DFT results

With HSE06 on r2SCAN geometries, we obtain for an O atom (bonded to 2 Ga and 2 Zn; 2.95 Å from the defect) at an O vacancy (charge 0; the missing O was bonded to 3 Ga; nearest metals Ga at 1.4 Å, Ga at 1.6 Å, Ga at 2.0 Å, Ga at 2.8 Å and Zn at 3.1 Å) in a-GaZnO (Ga:Zn = 5:1) (remark: such values missed their lab check; a learned potential made the glass; the sign means little, as η is near 1) a ¹⁷O quadrupolar coupling constant C_Q of 3.04 MHz.